1. C4H8Li2O8 (space group P-1), holes: HSE06+SOC highest power factor over relaxation time (900 K) 21 ×10¹⁰ W/(m K² s)
2. Bi2(SeO3)3 (space group P2_1/c), p-type conduction: HSE06 (remark: The holes are so heavy that they may hop rather than move in bands, which the calculation assumes) highest power factor over relaxation time (600 K) 4.9 ×10¹⁰ W/(m K² s), highest power factor over relaxation time (900 K) 5.8 ×10¹⁰ W/(m K² s)
3. PdSO3 (space group P21/m), holes: HSE06+SOC highest power factor over relaxation time (300 K) 11 ×10¹⁰ W/(m K² s), highest power factor over relaxation time (600 K) 28 ×10¹⁰ W/(m K² s), highest power factor over relaxation time (900 K) 40 ×10¹⁰ W/(m K² s)
4. rhombohedral Sb2Se3, p-type conduction: HSE06+SOC highest power factor over relaxation time (600 K) 50 ×10¹⁰ W/(m K² s), highest power factor over relaxation time (900 K) 78 ×10¹⁰ W/(m K² s)